First-principles data

At the ωB97M-V without VV10//ωB97X-D3(BJ) level, gaseous BOF2 (name: difluorooxoboron) (remark: not checked against measurements) shows a mean electronic polarisability at zero frequency of 2.76 Å^3.

At the ωB97M-V without VV10//ωB97X-D3(BJ) level, gaseous SnH3Me (name: trihydrido(methyl)tin) (remark: not checked against measurements) shows a mean electronic polarisability at zero frequency of 8.34 Å^3.

According to ωB97M-V without VV10//ωB97X-D3(BJ), gaseous GeCl3(NiPr2) (name: trichloro(diisopropylamino)germane) (remark: not checked against measurements) has a mean electronic polarisability at zero frequency of 22.4 Å^3.

At the ωB97M-V without VV10//ωB97X-D3(BJ) level, gaseous SiF3(Me-amd) (name: (N,N'-dimethylacetamidinato)trifluorosilane) (remark: not checked against measurements) shows a mean electronic polarisability at zero frequency of 12.9 Å^3.

According to ωB97M-V without VV10//ωB97X-D3(BJ), gaseous InCl2(NMe3) (name: dichloro(trimethylamine)indium) (remark: not checked against measurements) has a mean electronic polarisability at zero frequency of 17.6 Å^3.

At the ωB97M-V without VV10//ωB97X-D3(BJ) level, gaseous Mo(CO)3(PF3) (name: tricarbonyl(trifluorophosphine)molybdenum) (remark: not checked against measurements) shows a mean electronic polarisability at zero frequency of 17.0 Å^3.

According to ωB97M-V without VV10//ωB97X-D3(BJ), gaseous Sn(SiH3)2 (name: bis(silyl)tin) (remark: not checked against measurements) has a mean electronic polarisability at zero frequency of 16.9 Å^3.

At the ωB97M-V without VV10//ωB97X-D3(BJ) level, gaseous BrF4 (name: bromine tetrafluoride) (remark: not checked against measurements) shows a mean electronic polarisability at zero frequency of 5.74 Å^3.

According to ωB97M-V without VV10//ωB97X-D3(BJ), gaseous MoO(OMe)2 (name: dimethoxooxomolybdenum) (remark: not checked against measurements; a ground state's spin is unsure) has a mean electronic polarisability at zero frequency of 12.6 Å^3.

At the ωB97M-V without VV10//ωB97X-D3(BJ) level, gaseous AlF3(NHMe2) (name: (dimethylamine)trifluoroaluminium) (remark: not checked against measurements) shows a mean electronic polarisability at zero frequency of 8.20 Å^3.

According to ωB97M-V without VV10//ωB97X-D3(BJ), gaseous Cu(N2) (name: (dinitrogen)copper) (remark: not checked against measurements) has a mean electronic polarisability at zero frequency of 9.10 Å^3.

At the ωB97M-V without VV10//ωB97X-D3(BJ) level, gaseous AlCl2(OtBu) (name: (tert-butoxo)dichloroaluminium) (remark: not checked against measurements) shows a mean electronic polarisability at zero frequency of 15.3 Å^3.

According to ωB97M-V without VV10//ωB97X-D3(BJ), gaseous Mn(iPr-amd) (name: (N,N'-diisopropylacetamidinato)manganese) (remark: not checked against measurements) has a mean electronic polarisability at zero frequency of 24.9 Å^3.

According to ωB97M-V without VV10//ωB97X-D3(BJ), gaseous ScH2 (name: scandium dihydride) (remark: not checked against measurements) has a mean electronic polarisability at zero frequency of 13.4 Å^3.

According to ωB97M-V without VV10//ωB97X-D3(BJ), gaseous GaMe2(nBu) (name: butyldimethylgallium) (remark: not checked against measurements) has a mean electronic polarisability at zero frequency of 15.5 Å^3.

According to ωB97M-V without VV10//ωB97X-D3(BJ), gaseous TaCl4(NSi2H6) (name: tetrachloro(disilylamido)tantalum) (remark: not checked against measurements) has a mean electronic polarisability at zero frequency of 23.5 Å^3.